Calculated properties

According to r2SCAN, MgCd3Hg4Se8 (space group C2) has a m_e* of 0.31 m₀. According to M06-SX, Cu2AgInTiSe4 (space group P-42m) has a m_e* of 0.78 m₀. At the r2SCAN level, FrRbK2Br2Cl2 (space group P2/m) shows a m_e* of 0.40 m₀. At the r²SCAN+SOC level, HgGa4P4Se (space group R3m) shows a m_e* of 0.10 m₀. According to PBEsol, InAl4P4As (space group Imm2) (remark: doubtful) has a m_e* of 0.37 m₀. According to vdW-DF2, AuSbTe (space group C2/c) has a m_e* of 0.15 m₀. At the PBEsol level, BeZnCuGaSe4 (space group I-4) shows a m_e* of 0.12 m₀. At the r2SCAN level, K2PbGe2Se4 (space group C2/m) shows a m_e* of 0.30 m₀. At the WC level, BaCuBiTe3 (space group P21/m) shows a m_e* of 0.20 m₀. At the r2SCAN level, CaCu3Si2Ge2O12 (space group C2/m) (remark: doubtful) shows a m_e* of 7.77 m₀. According to PBEsol+D3, LiSb3O4Cl2 (space group Amm2) has a m_e* of 0.53 m₀. At the PBEsol level, MgTl2SiTe4 (space group I-42m) shows a m_e* of 0.31 m₀.